Relaxed structures from a DFT study of the reaction CH3CH(CH3)OH* → CH3CH(CH2)OH* + H* on Mo(110) precovered with 4.5 N(CH3)2 per nm²

They can include metastable forms and reference structures, such as a clean host or a free molecule. Learned potentials proposed many of the starting structures, and made any amorphous part.

A slab (C10H30Mo64N5), relaxed in rev-vdW-DF2 with the first 32 atoms held:
109
Lattice="10.9074 0 0 -3.6358 10.2836 0 0 0 25" pbc="T T F"
Mo 0 0 6
Mo 2.727 0 6
Mo 5.454 0 6
Mo 8.181 0 6
Mo -0.909 2.571 6
Mo 1.818 2.571 6
Mo 4.545 2.571 6
Mo 7.272 2.571 6
Mo -1.818 5.142 6
Mo 0.909 5.142 6
Mo 3.636 5.142 6
Mo 6.363 5.142 6
Mo -2.727 7.713 6
Mo 0 7.713 6
Mo 2.727 7.713 6
Mo 5.454 7.713 6
Mo 0.909 1.285 8.226
Mo 3.636 1.285 8.226
Mo 6.363 1.285 8.226
Mo 9.089 1.285 8.226
Mo 0 3.856 8.226
Mo 2.727 3.856 8.226
Mo 5.454 3.856 8.226
Mo 8.181 3.856 8.226
Mo -0.909 6.427 8.226
Mo 1.818 6.427 8.226
Mo 4.545 6.427 8.226
Mo 7.272 6.427 8.226
Mo -1.818 8.998 8.226
Mo 0.909 8.998 8.226
Mo 3.636 8.998 8.226
Mo 6.363 8.998 8.226
Mo 8.164 0.017 10.446
Mo -0.89 2.572 10.447
Mo 4.56 2.557 10.441
Mo 7.259 2.582 10.437
Mo -1.81 5.135 10.447
Mo 2.704 0.013 10.457
Mo 1.805 2.583 10.453
Mo 3.658 5.133 10.478
Mo 0.894 5.151 10.455
Mo 6.327 5.158 10.472
Mo -2.705 7.696 10.467
Mo -0.039 7.73 10.482
Mo 2.773 7.693 10.482
Mo 5.406 7.734 10.492
Mo -3.601 10.268 10.481
Mo 1.857 10.261 10.47
Mo 3.651 1.261 12.52
Mo 9.11 1.284 12.529
Mo 2.688 3.863 12.537
Mo 8.201 3.871 12.535
Mo 7.254 6.449 12.532
Mo 0.93 8.998 12.531
Mo 6.345 8.993 12.539
Mo -0.011 3.875 12.61
Mo 1.8 6.44 12.552
Mo 0.864 1.289 12.683
Mo 6.329 1.292 12.671
Mo 5.489 3.817 12.654
Mo -0.861 6.441 12.702
Mo 4.584 6.361 12.931
Mo -1.822 9.02 12.896
Mo 3.644 9.013 12.935
N 1.478 0.29 14.507
N 6.974 0.385 14.525
N 4.969 4.695 14.539
N -1.444 7.519 14.506
H 3.485 1.112 14.637
H 9.027 1.124 14.618
N 3.961 7.617 14.604
H 2.85 4.272 14.721
H 7.445 6.81 14.697
H 2.031 6.678 14.807
H 7.048 4.769 14.99
H 0.458 8.293 14.98
H 5.906 8.292 15.066
H 6.83 9.894 15.063
H 1.429 10.009 15.148
C 8.088 1.043 15.215
C 2.58 0.894 15.251
C 3.819 4.152 15.267
C 8.367 6.964 15.297
C 2.809 7.196 15.406
C 0.43 0.091 15.515
C 5.925 0.271 15.547
H 7.815 2.065 15.535
H 3.98 3.087 15.497
C 6.09 4.584 15.49
C -0.38 7.787 15.477
C 4.996 7.964 15.582
H 2.254 1.847 15.708
H 8.66 5.998 15.748
H 0.108 1.062 15.945
H 5.577 1.273 15.874
H 6.127 3.561 15.911
H -0.001 6.847 15.925
H 2.327 8.049 15.906
H 2.945 0.229 16.059
H 8.405 0.476 16.114
H 8.064 7.65 16.115
H 3.661 4.671 16.233
H 3.122 6.492 16.194
H 5.255 7.096 16.214
H 5.982 5.283 16.344
H -0.752 8.427 16.302
H 4.65 8.768 16.256
H -2.835 9.747 16.351
H 2.67 10.036 16.45
